BeGe2HgP4 (I-4, no. 82) was studied in r2SCAN, where its hole mass (harmonic mean over directions) equals 0.214 m_e. Within TASK, AuCdNaS2Se2Si (P1, no. 1) is found to have a hole mass (harmonic mean over directions) of 2.042 m_e. C3N4Si (Pm, no. 6) was studied in r2SCAN, where its hole mass (harmonic mean over directions) equals 0.688 m_e, its highest zone-centre vibration of the computed cell equals 1258 cm⁻¹ and its energy of mixing from CN and SiN in the Pnnm structure equals 234.0 meV/atom. Within r²SCAN+D3(BJ), ordered In0.5Ga0.5P0.25Sb0.75 (Cm, no. 8) is found to have a hole mass (harmonic mean over directions) of 0.070 m_e. Within PBEsol, KLi6O6P (R-3m, no. 166) is found to have a hole mass (harmonic mean over directions) of 1.713 m_e, a shear modulus (Hill average) of 67.87 GPa, a Young's modulus (Hill average) of 167.8 GPa, an elastic constant C11 of 194.8 GPa and an elastic constant C12 of 69.22 GPa. AsCl3Sr3 (Pm-3m, no. 221) was studied in LDA, where its hole mass (harmonic mean over directions) equals 0.323 m_e. ordered Mg0.2Cd0.4Zn0.4S (Imm2, no. 44) was studied in mBJ, where its hole mass (harmonic mean over directions) equals 0.794 m_e. Within r2SCAN, ordered Ga0.75Al0.25P0.75Sb0.25 (R3m, no. 160) is found to have a hole mass (harmonic mean over directions) of 0.198 m_e. Within r2SCAN, Sr3BSbO3 (P63/mmc) (remark: doubtful) is found to have a hole mass (harmonic mean over directions) of 0.935 m_e. Within PBEsol, Cs2I4InLi (P2/m, no. 10) (remark: doubtful) is found to have a hole mass (harmonic mean over directions) of 0.744 m_e. Within LDA, Ba2S4SrZn (Cmmm, no. 65) (remark: doubtful) is found to have a hole mass (harmonic mean over directions) of 0.435 m_e. Cs3SeTaTe3 (R3m, no. 160) was studied in mBJ, where its hole mass (harmonic mean over directions) equals 1.493 m_e. Si5Sn (I-4m2, no. 119) was studied in rMGGAC, where its hole mass (harmonic mean over directions) equals 0.247 m_e. Within PBEsol, Mg3CdO4 (Pmm2) is found to have a hole mass (harmonic mean over directions) of 0.988 m_e, a shear modulus (Hill average) of 46.08 GPa, a Young's modulus (Hill average) of 123.3 GPa, a Poisson's ratio (Hill average) of 0.338 and a longitudinal speed of sound in a polycrystal of 6.681 km/s. Within r2SCAN, ordered ZnSe0.75Te0.25 (R3m, no. 160) is found to have a hole mass (harmonic mean over directions) of 0.297 m_e. BeSeTe4Zn4 (Imm2, no. 44) was studied in r2SCAN, where its hole mass (harmonic mean over directions) equals 0.390 m_e. Within r2SCAN, Lu2NbVO8 (I-4) (remark: doubtful) is found to have a hole mass (harmonic mean over directions) of 2.700 m_e. Within SG4, AuFRb2 (R-3m, no. 166) is found to have a hole mass (harmonic mean over directions) of 1.870 m_e. Within SG4, HNa3O4Se (P-43m, no. 215) (remark: doubtful) is found to have a hole mass (harmonic mean over directions) of 1.732 m_e. Within PBEsol, ordered Mg0.5Zn0.5Se0.25Te0.75 (P-4m2, no. 115) is found to have a hole mass (harmonic mean over directions) of 0.313 m_e, a shear modulus (Hill average) of 16.02 GPa, a Young's modulus (Hill average) of 42.98 GPa, an elastic constant C11 of 72.97 GPa and an elastic constant C12 of 23.00 GPa. Within PBEsol, ordered ZnS0.25Te0.75 (I-42m, no. 121) is found to have a hole mass (harmonic mean over directions) of 0.219 m_e, a shear modulus (Hill average) of 26.23 GPa, a Young's modulus (Hill average) of 68.06 GPa, an elastic constant C11 of 78.67 GPa, an elastic constant C12 of 44.52 GPa and an elastic constant C13 of 44.82 GPa. Within EV93, As2Cs5Cu (R-3m, no. 166) is found to have a hole mass (harmonic mean over directions) of 0.949 m_e. Within r2SCAN, BCuHgTe4Zn (I-4, no. 82) is found to have a hole mass (harmonic mean over directions) of 0.169 m_e. Within PBEsol, Ag2F6GaLi (Fm-3m, no. 225) (remark: doubtful) is found to have a hole mass (harmonic mean over directions) of 2.597 m_e. Within r²SCAN+D3(BJ)-ATM, ScAg2GaS4 (I-4) is found to have a hole mass (harmonic mean over directions) of 2.133 m_e. ordered BeSn0.5Ge0.5As2 (I-4, no. 82) was studied in r2SCAN, where its hole mass (harmonic mean over directions) equals 0.183 m_e. SrInGaSe4 (I222) was studied in PBEsol, where its hole mass (harmonic mean over directions) equals 0.713 m_e, its shear modulus (Hill average) equals 18.98 GPa, its Young's modulus (Hill average) equals 47.53 GPa, its highest zone-centre vibration of the computed cell equals 260.0 cm⁻¹, its energy of mixing from SrIn2Se4 and SrGa2Se4 in the I422 structure equals 2.724 meV/atom and its Poisson's ratio (Hill average) equals 0.252. ordered Ca0.8Sr0.2O (I4/m, no. 87) was studied in TPSS (remark: doubtful), where its hole mass (harmonic mean over directions) equals 0.851 m_e. Within r2SCAN, F3Ge3O4P (P1, no. 1) is found to have a hole mass (harmonic mean over directions) of 2.085 m_e, a shear modulus (Hill average) of 9.33 GPa, a Young's modulus (Hill average) of 22.57 GPa, a Poisson's ratio (Hill average) of 0.209 and a longitudinal speed of sound in a polycrystal of 2.727 km/s. CaMgSe2 (R3m, no. 160) was studied in mBJ (remark: doubtful), where its hole mass (harmonic mean over directions) equals 1.957 m_e. Ga5N6Sc (P-4m2, no. 115) was studied in TASK, where its hole mass (harmonic mean over directions) equals 0.691 m_e. Within r2SCAN, GaInN5ScY2 (Cm, no. 8) (remark: doubtful) is found to have a hole mass (harmonic mean over directions) of 3.636 m_e.